Computed values

| crystal | space group | system | functional | remark | result | measured |
|---|---|---|---|---|---|---|
| HgAg<sub>2</sub>GeSSe<sub>3</sub> | Cm | - | LMBJ | - | conduction-band effective mass 0.14 m₀ | - |
| SnCl<sub>3</sub>Br | Pmn2<sub>1</sub> | - | r2SCAN+D3(BJ) | - | directionally averaged hole effective mass (harmonic mean) 2.002 m₀ | - |
| BNH<sub>2</sub> | P4<sub>3</sub>2<sub>1</sub>2 | at p = 1 GPa | HSE06+D3(BJ) | - | computed smallest valence-to-conduction band gap at the same k-point 6.625 eV; directionally averaged hole effective mass (harmonic mean) 4.988 m₀ | - |
| V<sub>2</sub>Ti<sub>2</sub>C<sub>3</sub> | R3m | at p = 12 GPa | r2SCAN meta-GGA | - | mean atomic volume 10.1 Å³/atom | - |
| BaZrN2 | I-42d | - | GGA-PBEsol | - | ε(0) 17.2 | - |
| Au<sub>2</sub>Cu<sub>7</sub> | P-31m | - | GGA-PBEsol | - | mean atomic volume 12.9 Å³/atom | - |
| Ag<sub>3</sub>Ta | P-6m2 | - | PET-OMat-S (machine-learned potential) | - | shear modulus (VRH average) 26.33 GPa; Young's modulus (Voigt–Reuss–Hill average) 73.08 GPa; elastic tensor component C<sub>11</sub> 157.5 GPa; elastic tensor component C<sub>12</sub> 121.8 GPa; elastic tensor component C<sub>13</sub> 65.68 GPa; elastic tensor component C<sub>33</sub> 164.2 GPa | - |
| Mg4Zn4S7Se | P3m1 | -1.5% biaxial strain in the (10-10) plane | HSE06 hybrid DFT | - | c lattice constant 25.44 Å; D<sub>calc</sub> 3.218 g/cm³; mean nearest-neighbor separation 2.373 Å; minimum distance from Se to its nearest neighbors 2.485 Å; longest Se–neighbour distance in the first coordination sphere 2.545 Å; lattice strain Δd/d<sub>0</sub> of the (10-10) planes 1.389 % | - |
| aluminum arsenide | Pa-3 | at the lattice parameters of GaAs | GGA-PBEsol | - | directionally averaged hole effective mass (harmonic mean) 0.115 m₀; shear modulus (VRH average) 42.44 GPa; Young's modulus (Voigt–Reuss–Hill average) 106.9 GPa; elastic tensor component C<sub>11</sub> 127.3 GPa; elastic tensor component C<sub>12</sub> 47.48 GPa | unstrained AlAs (F-43m): shear modulus = 44 GPa, Young's modulus = 116 GPa |
| Ni2In-type strontium fluoride | - | at p = 3 GPa | GGA-PBEsol | - | median photon energy of the optical transitions 13.33 eV | - |
| Au<sub>3</sub>Mo | R-3m | - | GGA-PBEsol | - | computed electronic band gap 0.00 eV | - |
| t-hafnia | - | sheared by +4.5% between the [001] and [110] axes | HSE06 hybrid DFT | - | computed electronic band gap 6.42 eV | unstrained HfO2 (amorphous): band gap = 5.7 eV (electron energy loss spectroscopy) |
| Al<sub>3</sub>InTe<sub>4</sub> | P6<sub>3</sub>mc | - | r2SCAN+D3(BJ) | - | conduction-band effective mass 0.38 m₀ | - |
| C6H12AgN2O8 | P-1 | +2.4% biaxial strain in the (001) plane | r2SCAN+D3(BJ) | - | longest N–neighbour distance in the first coordination sphere 1.351 Å; lattice strain Δd/d<sub>0</sub> of the (001) planes -2.788 % | - |
| Pd2Pt2Ni3 | Cmmm | - | PBEsol+DMFT | - | largest long-lived d-shell local moment in the paramagnetic state 0.452 μ_B; highest instantaneous on-site magnetic moment of the d electrons 1.066 μ_B; quasiparticle mass enhancement factor m*/m<sub>b</sub> 1.847 | - |
| CaSrO<sub>2</sub> | R-3m | (0001) biaxial strain, ε = -2% | HSE06 hybrid DFT | - | conduction-band effective mass 0.51 m₀ | - |
| Pb<sub>2</sub>SSe | - | sheet, isotropic in-plane strain of -1.6% | GGA-PBEsol | doubtful | ionization potential (IP) 4.11 eV | - |
| selenium disulfide | P6<sub>3</sub>/mmc | - | HSE06+D3(BJ) | - | computed smallest valence-to-conduction band gap at the same k-point 1.135 eV | - |
| Ruddlesden-Popper strontium orthotitanate | - | (001) biaxial strain, ε = +0.5% | vdW-DF-cx | doubtful: the differences between the cells may be largely numerical noise or rounding | conduction-band effective mass 0.60 m₀ | - |
| Hf<sub>2</sub>Sr<sub>3</sub>S<sub>7</sub> | I4/mmm | - | r2SCANh | - | computed smallest valence-to-conduction band gap at the same k-point 1.879 eV | - |
| W<sub>2</sub>Cd<sub>3</sub>N<sub>6</sub> | I4/mmm | - | r2SCAN meta-GGA | - | D<sub>calc</sub> 8.992 g/cm³; mean nearest-neighbor separation 2.008 Å; length of lattice vector a 3.918 Å; c lattice constant 18.98 Å; mean radius of the first coordination shell around the cadmium site 2.482 Å | - |
| HfTi2PtSe8 | P2/m | +2.4% shear strain between [100] and [010] | DFT-LDA | - | density of states within about 0.4 eV of the Fermi energy 0.365 states/eV per atom | - |
| ZnPd<sub>2</sub>MgSr | I-4m2 | - | PET-MAD-S 1.6 (machine-learned potential) | - | mean atomic volume 20.7 Å³/atom | - |
| Cd2SnHg3Te6 | Cm | at 2 GPa | GGA-PBEsol | - | mean atomic volume 26.8 Å³/atom | - |